## La2YAlO6 (P-6m2, #187)
DFT (PBE) results
E_f: -3.3 eV per atom